First-principles data

Au3In2Sb [Cmcm]
functional: PBEsol
lowest zone-centre optic mode frequency (negative when imaginary): 32.58 cm^-1